DFT results

compound	space group	functional	elastic stiffness c33 [GPa]	elastic stiffness c44 [GPa]	VRH Poisson's ratio	speed of sound (longitudinal, polycrystalline) [km s⁻¹]	transverse elastic wave velocity in the polycrystal [km s⁻¹]	elastic-constant Debye temperature TD [K]
rhombohedral Hf2V3Rh	R-3m	HSE06	313.2	95.78	0.312	5.328	2.785	367.9
rhombohedral Mg2YTaO6	R3	r2SCAN	233.3	83.00	0.270	6.630	3.723	545.0
trigonal Co2AlSi2	P-3m1	LDA	449.1	89.46	0.266	7.833	4.426	645.4
hexagonal Al5C3N	P63mc	PBEsol	373.6	99.90	0.228	10.31	6.122	898.8